Calculated properties

Compound, Space group, Case, Functional, Remark, Result
"hydroxylated bixbyite In2O3(111), with 3.4 bridging OH per nm²", -, "C atom (in C12H33HfN4; bonded to 2 H, N and C; C-N 1.49 Å, C-C 1.52 Å; one of 2 alike) of reacted Hf(NEtMe)4 (turned into C12H33HfN4 (with H from the slab, on O)), coverage 0.56 per nm²", r²SCAN+rVV10, other products may be lower, length of the C–H bond 1.09 angstrom; perpendicular height above the outermost heavy atom of the adsorbate-free substrate 2.2 angstrom
bare TiN (100) substrate, -, "F atom (bonded to Si, and to Ti of the surface; one of 2 alike) of intact adsorbed SiF2, adsorbed at a surface density of 0.86 × 10¹⁴ per cm²", RPBE ΔSCF on r²SCAN+rVV10 geometries, "its lab check passed, but had no case like this", "binding energy of the F 1s photoemission line (zero at the Fermi level, calibrated using one measured line) 686.01 eV"
monoclinic HfO2, P21/c, "Lu on Hf's site next to Nb on Hf's site, charge +1, spin 1/2, about C1 symmetry", HSE06, -, total spin population on the Hf atoms -0.03 electrons; total spin population on the Lu atoms 0.00 electrons; total spin population on the Nb atoms 0.00 electrons; total spin population on the O atoms 1.04 electrons
C2H6 adsorbed on bare Ti(0001), -, "coverage 0.84 per nm², intact", rev-vdW-DF2, the same calculation in r2SCAN+rVV10 missed its lab check; the program warned about an electronic state, adsorption energy (negative if bound) -0.34 eV
"freestanding ZrO2 membrane with (111) faces and 6 cation layers, derived from the monoclinic P21/c polymorph", -, "bare, 1 Ge replacing Zr per 49 Å² cell, dopants in the outermost cation layer of the film", one-shot HSE06 on r²SCAN+rVV10 orbitals and geometries, the same calculation in r2SCAN+rVV10 missed its lab check; includes a lasting rearrangement of the host, "E_seg of Ge from mid-film, negative = favorable -0.932 eV per Ge"
hydroxylated MgO(111) surface with 13.1 bridging OH groups per nm², -, "W atom (bonded to 6 F, and to O of the surface) of intact adsorbed WF6, adsorbed at a surface density of 1.09 × 10¹⁴ per cm²", r²SCAN on r²SCAN+rVV10 geometries, "at best metastable, as a reacted form is lower; a bond of the surface opens; less sure, as electrons probably drifted into a level that the hole pulls down", "Bader charge of W with the core hole (hole charge included) 3.18 e; ΔN_Bader of the adsorbate (core-hole state minus ground state, overestimates charge transfer) 0.45"
hydroxyl-terminated α-Al2O3(0001) (15.3 μ-OH/nm²), -, "band of the bend of OH bonded to two Al (mixed with the rock of CH3 bonded to Al; the 4th highest in wavenumber of 4 such; one mode per cell) at the reacting site after the step O-SiMe3* + AlMe3 → O-AlMe2* + SiMe4 (earlier: SiMe3(NMe2) binds at O-H and loses NMe2 as HNMe2), 1.4 nm² supercell", rev-vdW-DF2, "not checked against measurements; the product may have lower forms; less sure, as it couples to atoms that were held", surface-normal component of the infrared intensity per cell 0.5 km/mol
a-La2O3, -, "reaction La-O + H2 → La-H + H-O of one molecule with one La-O bond, at one 2.44 Å bond picked for a low transition state, with the attacked La bonded to 6 O, and the leaving O to 4 La at angles of 90°, 119° and 137° to the bond, at the transition state", r²SCAN+rVV10, a learned potential made the glass; the attacked bond doesn't fully break, magnitude of the imaginary frequency with all other glass atoms fixed 332 cm^-1; La–O distance for the scissile bond (attacked to departing atom) 2.54 angstrom; La–H distance (attacked atom to the molecule's attacking atom) 2.67 angstrom; internuclear distance r between the attacking and transferred H atoms of the molecule 0.89 angstrom; distance between the leaving O and the transferred H 1.44 angstrom
amorphous In-Ga mixed oxide with a molar In-to-Ga ratio of 2:1, -, "O atom (bonded to 1 In and 2 Ga; to 2 In and 2 Ga without the defect; 2.84 Å from the defect) at interstitial H (charge -1; as a hydroxyl; nearest metals Ga at 2.4 Å, In at 2.6 Å, Ga at 2.8 Å, In at 3.0 Å and In at 3.1 Å)", HSE06 on r²SCAN geometries, "such values missed their lab check; a learned potential made the glass; metals trap two of the electrons, and in HSE06 such forms are almost never as stable as charge +1", ¹⁷O NMR quadrupolar coupling parameter C_Q 4.72 MHz
α-cristobalite SiO2(101) surface with 4.9 single silanol groups/nm², -, "reaction O-Si(SiCl3)Cl(OH)* + H2O → O-Si(SiCl3)(OH)2* + HCl (co-reactant's ligand exchange; following O-H* + Si2Cl6 → O-Si(SiCl3)Cl2* + HCl and then O-Si(SiCl3)Cl2* + H2O → O-Si(SiCl3)Cl(OH)* + HCl; the grafted Si is bonded to one O of the surface; SiCl3 = trichlorosilyl), 1.63 nm² surface cell", r²SCAN+rVV10, -, calculated energy gap of the unreacted thin slab including surface states 6.05 eV; calculated electronic gap of the thin slab model with its surface states in the TS structure 4.78 eV
amorphous In-Ga-Zn oxide (In:Ga:Zn = 2:1:3), -, "Zn atom (bonded to 4 O; 3.72 Å from the defect) at an O vacancy holding one H (charge +1; as H on metal; the missing O was bonded to 2 In and 2 Zn; nearest metals Zn at 2.0 Å, In at 2.1 Å, In at 2.4 Å, Zn at 2.5 Å and Zn at 3.5 Å)", HSE06 on r²SCAN geometries, such values missed their lab check; a learned potential made the glass, ⁶⁷Zn quadrupolar coupling constant C_Q 19.6 MHz
wurtzite GaN, P63mc, B on Ga's site, HSE06, the host's gap may be too narrow, (0/+1) charge transition level above the VBM 0.16 eV; (0/+1) charge transition level below the CBM 3.05 eV
MoO2Cl2* + SiI3* → MoO2Cl* + SiClI3* on Mo/Si-terminated t-MoSi2(110), -, -, r²SCAN+rVV10//rev-vdW-DF2, the same calculation in rev-vdW-DF2 missed its lab check, Ea relative to separately adsorbed reactants 1.18 eV
beta-Ga2O3, -, "nearest-neighbor Be_Ga–Al_Ga pair, charge 0, spin 1/2, on the Ga site with 4 O at a mean 1.84 Å and the Ga site with 6 O at a mean 2.00 Å, about C1 symmetry, nucleus: Ga with 6 O at 1.92 to 2.08 Å, 2.08 Å from the atom with the most spin, the lower in isotropic coupling's size of 2 such", DD-PBE0 on HSE06 geometries, the isotropic part lacks core polarization, isotropic hf interaction constant a of ⁶⁹Ga -51.3 MHz; anisotropic part (A∥ − a_iso)/2 of the ⁶⁹Ga hyperfine interaction -0.92 MHz
amorphous 5:1:6 indium-gallium-zinc oxide, -, "O atom (bonded to 2 In and 2 Zn; 3.71 Å from the defect) at interstitial H (charge +1; as a hydroxyl; nearest metals In at 2.6 Å, In at 2.7 Å, In at 2.7 Å, Zn at 2.9 Å and Ga at 2.9 Å)", LAK on r²SCAN geometries, such values missed their lab check; a learned potential made the glass; includes a lasting rearrangement of the glass, ¹⁷O NMR quadrupolar coupling parameter C_Q 5.89 MHz
zinc-blende AlAs, #216, "nearest-neighbor V_As–C_As pair, charge 0, Cs symmetry, local vibrational mode: the highest of 11 found about its light atoms, mainly a stretch of Al-C", HSE06 at r²SCAN's lattice, "the defect has a further local mode, which wasn't calculated", harmonic frequency calculated in the 64-atom host supercell with one k-point 700 cm^-1
"H-saturated Si(100)-2×1 (two H per dimer, one on each Si)", -, "band of the antisymmetric C-H stretch of CH2 bonded to two C (one mode per cell) at the reacting site after the step Si-H* + Ru(EtCp)(dmpd) → Si-Ru(EtCp)* + Hdmpd (dmpd = 2,4-dimethylpentadienyl), 1.2 nm² supercell", rev-vdW-DF2, the product may have lower forms, mean bond distance of the stretching bonds 1.106 angstrom
reaction Al(CH3CH(CH2)CH3)3* → Al(CH3CH(CH2)CH3)2* + CH3CH(CH2)CH3* on Al-terminated RuAl(100) precovered with 1.9 (EtCp) per nm², -, 1.61 nm² surface supercell, r²SCAN+rVV10//rev-vdW-DF2, "the same calculation in rev-vdW-DF2 missed its lab check on clean surfaces' barriers; counts from the reactant's rearranged layer; the top may be too high, as its layer is in a higher form than the reactant's; the search may have missed a lower arrangement of the layer; the clean surface was searched harder than the layer; it binds differently on the clean surface", "transition-state energy relative to that on the clean surface, both referenced to the gas phase 0.95 eV"
amorphous InGaZnO4, -, "Zn atom (bonded to 4 O; 3.65 Å from the defect) at an O vacancy with one H 2.1 Å away (charge -1; as H on metal; the missing O was bonded to 1 Ga and 2 Zn; the metals nearest to the vacant site are Zn at 1.4 Å, Ga at 1.6 Å, Zn at 2.8 Å, Zn at 3.4 Å and Zn at 3.6 Å)", LAK on r²SCAN geometries, "such values missed their lab check; a learned potential made the glass; metals trap two of the electrons, and in HSE06 such forms are almost never as stable as charge +1", ⁶⁷Zn quadrupolar coupling constant C_Q -34.6 MHz
SiHCl3* → SiHCl2* + Cl* on Si-terminated C54-TiSi2(111) (8.8 preadsorbed Si/nm²), -, 1.36 nm² surface supercell, rev-vdW-DF2, not checked against measurements, reaction energy with each species adsorbed separately -0.48 eV
NiSi2, #225, "Mo impurity, chemical potentials bounded by the elemental phases or spontaneous vacancy formation, competing compounds not considered", optB86b-vdW on r²SCAN geometries, not checked against measurements; this route is in doubt, "equilibrium activation energy for diffusion by the interstitial mechanism, relative to its most stable site (Ni-rich limit) 5.11 eV; equilibrium activation energy for diffusion by the interstitial mechanism, relative to its most stable site (Si-rich limit) 5.11 eV"
W, #223, Pd_i diffusion, r²SCAN, -, net Bader charge of the Pd atom in the transition state -1.09 e; Pd magnetic moment at the saddle point 0 Bohr magnetons; V_rel (saddle point) 21.9 Å^3; nearest palladium-tungsten distance at the transition state 2.21 angstrom
inward diffusion of B at the Mo(111) surface, -, "1.9 B atoms/nm², from its most stable site up to 2.15 Å deep to that 2.15 to 4.3 Å deep", r²SCAN+rVV10 + harmonic transition-state theory on rescaled rev-vdW-DF2 geometries and vibrations, not checked against measurements; a host atom moved far off its site, log₁₀(k/s⁻¹) at 200 °C -11.5; log₁₀(k/s⁻¹) at 300 °C -7.3; log₁₀(k/s⁻¹) at 400 °C -4.4
interstitial H near the pseudomorphic Al0.25Ga0.75As/GaAs(001) interface, -, "5.6 Å into the Al0.25Ga0.75As from interface 1, bonded to 1 As + 1 Ga at charge +1, bonded to 1 Al at charge -1", HSE06, one site in one model; its depth differs with its charge; this method missed its lab check, (+1/-1) charge transition level above the VBM of GaAs 0.65 eV; distance below the GaAs CBM of the Fermi level at which charge states +1 and -1 have equal formation energy 0.59 eV; (+1/-1) charge transition level above the VBM of Al0.25Ga0.75As 0.79 eV; distance below the Al0.25Ga0.75As CBM of the Fermi level at which charge states +1 and -1 have equal formation energy 0.78 eV